intermetallic Rh3Al (No. 139), lead at the aluminum position (Pb_Al), 1 in 8 by r2SCAN -> density of states within about 0.4 eV of the Fermi level 0.848 states/eV per atom
WTi2O6 (C222), Nb substituting for W, 1 in 4 by optB88-vdW -> density of states within about 0.4 eV of the Fermi level 0.505 states/eV per atom, spin polarisation near the Fermi level 5.54 %, net spin moment of the cell 3.649 μB, largest spin moment on one atom 0.534 μB
strontium gallium germanide Sr4Ga3Ge (No. 25), neutral oxygen at an interstitial site (O_i), 32-atom cell by r2SCAN -> density of states within about 0.4 eV of the Fermi level 0.541 states/eV per atom
Mg4Pd3 (R-3) by r2SCAN+SOC (remark: doubtful) -> density of states within about 0.4 eV of the Fermi level 0.370 states/eV per atom